Compound & System & Method & Isotropic ¹⁴N hyperfine coupling a [MHz] & Axial ¹⁴N hyperfine coupling b (A∥ = a + 2b) [MHz] & Net spin on the atom (in its Voronoi cell) [electrons] \\
\hline
2H-aluminium nitride & vacancy-Sc pair (v$_{\mathrm{N}}$–Sc$_{\mathrm{Al}}$), charge -2, spin 1/2, about C1 symmetry, nucleus: N with 4 Al at 1.86 to 1.97 Å, 3.53 Å from the atom with the most spin & DD-PBE0 on HSE06 geometries & 26.3 & 2.26 & 0.058 \\